At the DFT (PBEsol) level, the (1 0 1) face of NdFe₂Si₂ (space group I4/mmm, no. 139) (7.3 Å thin film) shows a net magnetic moment of 1.0 μB per atom.